DFT results

* V2CuGa in Pmmm: DFT-r2SCAN lattice constant a 2.593 Å, lattice constant b 3.980 Å, lattice constant c 5.032 Å, density 7.520 g/cm³, mean distance to the nearest neighbour 2.496 Å
* Zr3WSSe7 in Pm, on the lattice of Mo3WSSe7: DFT (LDA) density of states within about 0.4 eV of the Fermi level 0.601 states/eV per atom
* RhIr7 in Fm-3m: BEEF-vdW bulk modulus 317 GPa
* diamond (C), +1.2% biaxial strain in the (110) plane: DFT (LDA) theoretical band gap 4.0 eV; vs observed: unstrained C (diamond, Fd-3m): band gap = 5.47 eV (300 K)